1. rhombohedral KPb3F7 in R3m, No. 160, element: F, temperature: 800, vacancies: 0: PET-MAD, by classical dynamics log₁₀ of the fluorine tracer diffusion coefficient D* (or its upper limit) in the pristine crystal at 800 K, from MD with a universal interatomic potential -4.61 cm²/s, log₁₀ σ_ion of F (value or upper limit, 800 K, perfect crystal, uMLIP-MD) 0.40 S/cm, universal-potential MD activation energy Q for fluorine diffusion in the ideal crystal 0.21 eV
2. monoclinic TlNiF7 in P2_1, No. 4, element: F, temperature: 800, vacancies: 0: PET-MAD, by classical dynamics (remark: an upper limit) log₁₀ of the fluorine tracer diffusion coefficient D* (or its upper limit) in the pristine crystal at 800 K, from MD with a universal interatomic potential -7.41 cm²/s, log₁₀ σ_ion of F (value or upper limit, 800 K, perfect crystal, uMLIP-MD) -2.26 S/cm
3. trigonal BaSrCdF6 in P3m1, No. 156, element: F, temperature: 800, vacancies: 0: PET-MAD, by classical dynamics log₁₀ of the fluorine tracer diffusion coefficient D* (or its upper limit) in the pristine crystal at 800 K, from MD with a universal interatomic potential -5.69 cm²/s, log₁₀ σ_ion of F (value or upper limit, 800 K, perfect crystal, uMLIP-MD) -0.39 S/cm, universal-potential MD activation energy Q for fluorine diffusion in the ideal crystal 0.48 eV
4. RbPbBiF6 in P-6, element: F, temperature: 800, vacancies: 0: PET-MAD, by classical dynamics (remark: from simulated cells that differ widely) log₁₀ of the fluorine tracer diffusion coefficient D* (or its upper limit) in the pristine crystal at 800 K, from MD with a universal interatomic potential -5.23 cm²/s, log₁₀ σ_ion of F (value or upper limit, 800 K, perfect crystal, uMLIP-MD) -0.19 S/cm
5. tetragonal NaTlHgF6 in I4mm, No. 107, element: F, temperature: 800, vacancies: 0: PET-MAD, by classical dynamics log₁₀ of the fluorine tracer diffusion coefficient D* (or its upper limit) in the pristine crystal at 800 K, from MD with a universal interatomic potential -4.97 cm²/s, log₁₀ σ_ion of F (value or upper limit, 800 K, perfect crystal, uMLIP-MD) 0.45 S/cm, universal-potential MD activation energy Q for fluorine diffusion in the ideal crystal 0.26 eV